DFT results

With r²SCAN with spin–orbit coupling, we obtain for electrons in MgCd4S5 (space group I-4) a Seebeck coefficient (1e+18 cm⁻³ doping, 300 K) of -287 μV K⁻¹, a Seebeck coefficient (1e+19 cm⁻³ doping, 300 K) of -116 μV K⁻¹ and a Seebeck coefficient (1e+20 cm⁻³ doping, 300 K) of -31 μV K⁻¹.

With HSE06 with spin–orbit coupling, we obtain for n-type carriers in rhombohedral BaMg(CO$_3$)$_2$ (space group R$\bar{3}$c) a Seebeck coefficient (1e+18 cm⁻³ doping, 300 K) of -495 μV K⁻¹, a Seebeck coefficient (1e+19 cm⁻³ doping, 300 K) of -300 μV K⁻¹, a Seebeck coefficient (1e+20 cm⁻³ doping, 300 K) of -134 μV K⁻¹ and a Seebeck coefficient (1e+21 cm⁻³ doping, 300 K) of -44 μV K⁻¹.